First-principles data

According to DFT-PBEsol, CaIn2O4 (calcium indate) [Fd-3m] has a GH of 39.13 GPa, a Hill Young's modulus EH of 106.8 GPa, an elastic stiffness coefficient c11 of 160.3 GPa, an elastic stiffness coefficient c12 of 116.6 GPa and an elastic stiffness coefficient c44 of 57.84 GPa.

At the PET-OMAD-S (machine-learned potential) level, L12 Zn3Nb shows a GH of 70.91 GPa, a Hill Young's modulus EH of 180.8 GPa, an elastic stiffness coefficient c11 of 205.2 GPa, an elastic stiffness coefficient c12 of 98.13 GPa, an elastic stiffness coefficient c44 of 85.60 GPa and a Poisson's ratio from the Hill-averaged bulk and shear moduli of 0.275.

According to PET-OMAD-S (machine-learned potential), Al2Ag2Se3S [C2] has a GH of 15.66 GPa, a Hill Young's modulus EH of 41.57 GPa, a Γ-point frequency of the computational cell's topmost phonon branch of 408.3 1/cm, a ΔH_mix relative to AgAlSe2 (I-42d) and AgAlS2 (I-42d) of 1.963 meV per atom, a Poisson's ratio from the Hill-averaged bulk and shear moduli of 0.327 and a polycrystalline longitudinal elastic wave velocity vl of 3.549 km/s.

According to PET-OMat-S (machine-learned potential), MgHg3S4 [P3m1] has a GH of 16.95 GPa, a Hill Young's modulus EH of 45.72 GPa, an elastic stiffness coefficient c11 of 73.01 GPa, an elastic stiffness coefficient c12 of 41.16 GPa, an elastic stiffness coefficient c13 of 35.91 GPa and an elastic stiffness coefficient c33 of 82.30 GPa.